We ran HISS on CoNi2Ga (P4/mmm) (remark: doubtful: the cell isn't fully relaxed) and found that its density of states N(E) averaged over approximately EF ± 0.2 eV is 0.190 states/eV per atom, its spin polarization near EF is 14.83 % and its maximum spin magnetic moment on a single atom is 1.886 μ_B.